Computed values

Within r2SCAN+rVV10, the band of the bend of OH bonded to Si (mixed with the Si-O stretch of OH bonded to Si; motion of the slab's own bonds; the highest in wavenumber of 3 such; 2 modes per cell) at the reacting site before the step O-H* + O-Si(nPr)Cl2* → (O)2Si(nPr)Cl* + HCl (earlier: Si(nPr)Cl3 binds at O-H and loses Cl as HCl) on amorphous SiO2 slab bearing 4.1 OH per square nanometer of surface (1.5 nm² supercell) (remark: such values missed their lab check in r2SCAN+rVV10; one small patch, and a learned potential made the glass) is found to have a harmonic frequency ω of the band's lowest-frequency mode of 1027 cm-1, a highest harmonic frequency in the band of 1052 cm-1, a ν̃_harm (E ⊥ surface) of 1029 cm-1 and a harmonic wavenumber for an electric field parallel to the surface of 1044 cm-1.